Computed values

With DFT (PBE), we obtain for trigonal GeSi3C3Sn (P3m1, no. 156) (uniaxial strain ∥ [11-20]: +0.8%) a density of states within about 0.2 eV of the Fermi level of 0.127 states/eV per atom, an energy relative to the unstrained cell of 0.520 meV/atom and a uniaxial stress, positive in tension of 1.623 GPa.
Calculations on cubic CrFeCoSi (F-43m, no. 216) with DFT (PBE) (remark: doubtful) yield a density of states within about 0.2 eV of the Fermi level of 0.839 states/eV per atom, a mean Fermi velocity of 1.672 10⁵ m/s, a spin polarisation near the Fermi level of 34.38 % and a largest spin moment on one atom of 2.344 μB.
Calculations on HfWO4 (Cmmm) (-3% uniaxial strain along [001]) with LAK yield a density of states within about 0.2 eV of the Fermi level of 0.629 states/eV per atom.
Calculations on ZrN (P63/mmc) (+1% uniaxial strain along [0001]) with DFT (r2SCAN) yield a density of states within about 0.2 eV of the Fermi level of 0.279 states/eV per atom, an energy relative to the unstrained cell of 1.881 meV/atom and a uniaxial stress, positive in tension of 4.994 GPa.
With DFT-LDA, we obtain for monoclinic AuInSn (Cm, no. 8) (+2% (001) biaxial strain) a density of states within about 0.2 eV of the Fermi level of 0.332 states/eV per atom, an energy relative to the unstrained cell of 4.974 meV/atom and a mean in-plane stress, positive in tension of 1.940 GPa.
Calculations on alpha′-Ag3In (Pm-3m) with revPBE+D3(BJ) yield a density of states within about 0.2 eV of the Fermi level of 0.282 states/eV per atom and a mean Fermi velocity of 12.74 10⁵ m/s.
With vdW-DF-cx, we obtain for orthorhombic FeCoMnNi (Pmmm, no. 47) (in the unit cell of FeCoPtNi) a density of states within about 0.2 eV of the Fermi level of 1.645 states/eV per atom, a mean Fermi velocity of 2.291 10⁵ m/s, a spin polarisation near the Fermi level of -17.72 % and a largest spin moment on one atom of 2.878 μB.
Calculations on hexagonal Ba2Hf2Se3Te3 (P-6m2, no. 187) with BLYP yield a density of states within about 0.2 eV of the Fermi level of 0.194 states/eV per atom.
Calculations on an ultrathin sheet of ZrSnTe4 with DFT (PBEsol) yield a density of states within about 0.2 eV of the Fermi level of 0.350 states/eV per atom.
With DFT (PBEsol), we obtain for rhombohedral In4GaAsSb4 (R-3m, no. 166) a density of states within about 0.2 eV of the Fermi level of 0.583 states/eV per atom.
With DFT (PBEsol), we obtain for SnC7 (Pmm2) (at 2 GPa) a density of states within about 0.2 eV of the Fermi level of 0.102 states/eV per atom.
Calculations on orthorhombic TiNbAl2 (Pmmm, no. 47) (in the unit cell of TiWAl2) with DFT-LDA yield a density of states within about 0.2 eV of the Fermi level of 0.668 states/eV per atom and a mean Fermi velocity of 3.852 10⁵ m/s.
Calculations on tetragonal PtNi2Si6 (I4/mmm, no. 139) (P = 4.5 GPa) with DFT-LDA yield a density of states within about 0.2 eV of the Fermi level of 0.283 states/eV per atom.
Calculations on NiReS4 (P2/m) with DFT (PBE) yield a density of states within about 0.2 eV of the Fermi level of 0.514 states/eV per atom.
With DFT (r2SCAN), we obtain for V2SbTe2 (P63/mmc) (on the lattice of Ni2SbTe2) a density of states within about 0.2 eV of the Fermi level of 0.899 states/eV per atom, a spin polarisation near the Fermi level of 83.10 % and a largest spin moment on one atom of 1.770 μB.
Calculations on orthorhombic GaSbSeTe2 (Imm2, no. 44) with DFT (PBE) yield a density of states within about 0.2 eV of the Fermi level of 0.378 states/eV per atom.
With DFT (r2SCAN), we obtain for trigonal MnFeNi (P3m1, no. 156) a density of states within about 0.2 eV of the Fermi level of 1.141 states/eV per atom and a mean Fermi velocity of 3.027 10⁵ m/s.
Calculations on rhombohedral PtNi3Ga4 (R3, no. 146) (+1.5% equibiaxial strain in (0001), other strain components zero) with DFT (PBE) yield a density of states within about 0.2 eV of the Fermi level of 0.340 states/eV per atom, an energy relative to the unstrained cell of 5.107 meV/atom and a mean in-plane stress, positive in tension of 4.386 GPa.
With r2SCAN+rVV10, we obtain for orthorhombic Mo4IrPt2Ag (Pmm2, no. 25) (+1.5% (001) biaxial strain) a density of states within about 0.2 eV of the Fermi level of 0.661 states/eV per atom, an energy relative to the unstrained cell of 11.43 meV/atom and a mean in-plane stress, positive in tension of 7.889 GPa.
Calculations on tetragonal SrCo2ZrO6 (P4/mmm, no. 123) (P = 6 GPa) with optB88-vdW (remark: doubtful) yield a density of states within about 0.2 eV of the Fermi level of 0.425 states/eV per atom.
With DFT-LDA, we obtain for Pt2PdGe2 (Amm2) (at 2.5 GPa) a density of states within about 0.2 eV of the Fermi level of 0.402 states/eV per atom.
Calculations on cubic Cd3GaN (Pm-3m, no. 221) with DFT-LDA yield a density of states within about 0.2 eV of the Fermi level of 0.601 states/eV per atom.
With vdW-DF-cx, we obtain for an ultrathin sheet of Fe2AsCl a density of states within about 0.2 eV of the Fermi level of 0.492 states/eV per atom, a spin polarisation near the Fermi level of 36.86 % and a largest spin moment on one atom of 2.303 μB.
Calculations on tetragonal Hg2TeS (P4/mmm, no. 123) (in the unit cell of In2TeS) with DFT (r2SCAN) (remark: doubtful) yield a density of states within about 0.2 eV of the Fermi level of 0.711 states/eV per atom and a mean Fermi velocity of 4.770 10⁵ m/s.
Calculations on monoclinic Co2Ni2SiGe3 (Pm, no. 6) (+1.6% (001) biaxial strain) with DFT-LDA yield a density of states within about 0.2 eV of the Fermi level of 0.370 states/eV per atom, an energy relative to the unstrained cell of 5.713 meV/atom and a mean in-plane stress, positive in tension of 4.481 GPa.
Calculations on a sheet of VSe2 with DFT (PBE) (remark: doubtful) yield a density of states within about 0.2 eV of the Fermi level of 0.483 states/eV per atom and a largest spin moment on one atom of 0.735 μB.
With DFT (r2SCAN), we obtain for tetragonal RhNiAl2 (P4/mmm, no. 123) a density of states within about 0.2 eV of the Fermi level of 0.418 states/eV per atom and a mean Fermi velocity of 4.844 10⁵ m/s.
Calculations on hexagonal AgLiO (P63/mmc, no. 194) with optB88-vdW (remark: doubtful) yield a density of states within about 0.2 eV of the Fermi level of 0.134 states/eV per atom.
With DFT-LDA, we obtain for orthorhombic TiV2Si6 (C222, no. 21) a density of states within about 0.2 eV of the Fermi level of 0.326 states/eV per atom.
With DFT (PBE), we obtain for trigonal TaWS3Se (P3m1, no. 156) (-0.5% (0001) biaxial strain) a density of states within about 0.2 eV of the Fermi level of 0.405 states/eV per atom.
With DFT (PBE), we obtain for orthorhombic ZrTaSi2 (Pmmm, no. 47) (P = 8 GPa) a density of states within about 0.2 eV of the Fermi level of 0.528 states/eV per atom.
Calculations on orthorhombic ZrPtGe2 (Pmc21, no. 26) (in the unit cell of ZrNiGe2) with DFT (PBE) yield a density of states within about 0.2 eV of the Fermi level of 0.475 states/eV per atom.